First-principles data

ordered Sn<sub>0.5</sub>Ge<sub>0.5</sub>S<sub>2</sub>, neutral germanium vacancy defect in a sheet, 24 atoms per supercell by LAK -> calculated energy of the lowest unoccupied state relative to the highest occupied state 1.099 eV